| compound | symmetry | system | functional | result |
|---|---|---|---|---|
| cubic Be$_{4}$Se$_{3}$O | P-43m | - | hybrid DFT (HSE06) | calculated band gap 2.52 eV |
| cubic TiGe | P2$_{1}$3 | - | HSE12 | volume 16.0 Å³/atom |
| MgZn2O3 | P3m1 | +1% biaxial strain in the (0001) plane | DFT (r2SCAN) | lattice constant a 3.260 Å; lattice constant c 7.812 Å; density 4.691 g/cm³; mean distance to the nearest neighbour 1.976 Å; shortest distance from Zn to its first shell of neighbours 1.979 Å; longest distance from Zn to its first shell of neighbours 1.991 Å |
| tetragonal SrAg$_{3}$Ga | I4mm | - | DFT (r2SCAN) | volume 22.7 Å³/atom |